Computed values

At the transition-state theory on optB88-vdW//r2SCAN+rVV10 (no better than guessing on published processes) level, the initial uptake of tricarbonyl(trimethylenemethane)ruthenium with no inhibitor on clean Pt(111) compared with amorphous SiO2 with an OH density of 4.1 nm⁻² (precursor partial pressure 10 Pa) (remark: r2SCAN+rVV10 missed its lab check on sticking probabilities; first steps on ideal surfaces, not a film's selectivity; one patch of a glass that a learned potential made; the reference surface relaxed to a lower form; the slab has a lower form; this approach missed its lab check on selectivity; uptake on Pt(111) may be too high) shows a log10 of the uptake rate ratio of Pt(111) to SiO2 at 150 °C of 4.6.